First-principles data

Within SevenNet-l3i5 (machine-learned potential), ordered Hf₀.₅Zr₀.₅N (space group P6̄m2) is found to have an energy of formation of -1.7 eV per atom.